Simulation summary

Formula, Symmetry, Method, Calculated band gap Eg [eV]
K4As2O7, C2/m, GGA-PBE, 3.21
KZn4As3, P4/mmm, HSE06, 0.80